Calculated properties

With r²SCAN+SOC, we obtain for Cs3HI2 (space group P-3m1) a spin-orbit-induced spin splitting in the valence band of 0.00 meV, a valence-band spin-splitting coefficient α of 0.00 eV Å, a conduction band spin-splitting energy of 0.00 meV and a conduction-band spin-splitting coefficient α of 0.00 eV Å.

With r2SCAN, we obtain for Lu6Ge4O17 (space group P2/c) a pressure derivative of the band gap of 12.1 meV/GPa, a theoretical bandgap volume deformation potential αV of -1.46 eV, a theoretical slope of the minimum direct gap vs. ln(V/V0) of -1.46 eV and a bulk modulus of elasticity of 121 GPa.

Calculations on Hf3NbAl2C2 (space group P3m1) with r2SCAN yield a ρλ along the worst axis of 32.5 ×10⁻¹⁶ Ω m².

With r2SCAN, we obtain for La3Mg3Pd2In (space group P-62m) an occupation n_5s per In atom of 1.4, a centre of gravity of the occupied In 5s states with respect to the Fermi energy of -5.93 eV, an occupation n_5p per In atom of 3.2 and a centre of gravity of the occupied In 5p states with respect to the Fermi energy of -1.96 eV.

Calculations on Ca8PdSn2 (space group C2/m) with r2SCAN yield an ε2^inter(3 eV) of 7.8 and an ε2^inter(5 eV) of 4.3.

Calculations on VNi2B4 (space group Immm) with r2SCAN yield a ρλ along the worst axis of 26.0 ×10⁻¹⁶ Ω m².

Calculations on TaTe2Br6 (space group P-1) with r²SCAN+rVV10 yield an occupation n_5d per Ta atom of 3.4, an occupation n_5s per Te atom of 1.9, an occupied Te 5s band center relative to the valence band maximum of -10.71 eV, an occupation n_5p per Te atom of 3.7, an occupied Te 5p band center relative to the valence band maximum of -2.47 eV and an occupation n_4p per Br atom of 5.3.

With r²SCAN+rVV10, we obtain for K4Ba2SnP4 (space group Cc) a conduction-band effective mass of 0.33 m_e.

With r²SCAN+U, we obtain for Na2MnP2O7 (space group P-1) a stiffness matrix element C44 of 34.5 GPa, a stiffness matrix element C55 of 36.0 GPa, a stiffness matrix element C66 of 30.9 GPa, a stiffness matrix element C14 of 9.6 GPa, a stiffness matrix element C15 of 8.1 GPa and a stiffness matrix element C16 of -9.4 GPa.

Calculations on NaAmIrH6 (space group F-43m) with r2SCAN yield a conduction-band effective mass of 0.54 m_e.

With r2SCAN, we obtain for CuNbSe2 (space group P6_3mc) an interband threshold energy Eib of 1.12 eV, a fraction of incident sunlight absorbed by an opaque specimen of 57 %, a visible light transmittance of a 10 nm film of 34 %, a spectral width of the indefinite-permittivity range of 0.00 eV and an average imaginary part of the interband relative permittivity (800–2500 nm) of 4.2.

With r2SCAN, we obtain for CuAuAl (space group I4mm) a stiffness matrix element C11 of 159 GPa, a stiffness matrix element C12 of 142 GPa, a stiffness matrix element C13 of 127 GPa, a stiffness matrix element C33 of 245 GPa, a stiffness matrix element C44 of 76.9 GPa and a stiffness matrix element C66 of 57.6 GPa.